Simulation summary

Task: estimate the DFT-PBEsol result for IrCo2Pt [C2/m] (+1% biaxial strain in the (001) plane).
Answer: volume 13 Å³ per atom